* Si2CGe (P3m1), -1.5% uniaxial strain along [0001]: DFT (PBE) calculated VBM–CBM gap 0.00 eV
* HgCdSnSe2S2 (C2): HSE06@PBE calculated VBM–CBM gap 1.64 eV
* SiO2 (Cmce): MS2 calculated VBM–CBM gap 5.83 eV; vs experiment: SiO2 (amorphous, fused silica): band gap 8.7 eV
* InGa3S4 (P3m1), on the lattice of InGa3Se4: r2SCAN+D3(BJ) calculated VBM–CBM gap 1.02 eV
* Cu2CoSnSe4 (C2), biaxially strained by +3% in the (001) plane: HSE06 hybrid DFT calculated VBM–CBM gap 0.72 eV
* NaCl-type NaI, biaxially strained by +2.4% in the (001) plane: HSE06@PBE calculated VBM–CBM gap 4.52 eV; vs experiment: unstrained NaI (rock salt, Fm-3m): band gap 5.9 eV (mostly low-temperature values)
* MgCd5Se3Te3 (P3m1): PBE+D3(BJ) (remark: doubtful: the cell isn't fully relaxed) calculated VBM–CBM gap 0.35 eV
* sinoite (Si2N2O), [001] axis strained uniaxially by +2%: GW (G0W0 from PBE) calculated VBM–CBM gap 6.91 eV
* W2MoS3Se3 (Cm), biaxially strained by +0.8% in the (001) plane: PBE+D3(BJ) calculated VBM–CBM gap 0.87 eV
* ZrTiSi2 (Pmm2): DFT (PBE) calculated VBM–CBM gap 0.00 eV
* PtNi3SiGe3 (Pm), -3.6% biaxial strain in the (001) plane: DFT (PBE) calculated VBM–CBM gap 0.00 eV
* ScInN2 (P4/mmm), ε = +1% along [001], all other strain components zero: GW (G0W0 from PBE) calculated VBM–CBM gap 1.30 eV